Calculated properties

Within DD-PBE0 on HSE06 geometries, a ruthenium-for-aluminum substitution (RuAl) in AlN (charge -2, spin 3/2, about C3v symmetry, nucleus: Al with 4 N at 1.87 to 1.91 Å, 5.26 Å from the atom with the most spin, mean of 6 alike) (remark: the isotropic part lacks core polarization) is found to have an isotropic hyperfine parameter a for ²⁷Al of 1.64 MHz and a b(²⁷Al) = (A∥ − A_iso)/2 of 0.21 MHz.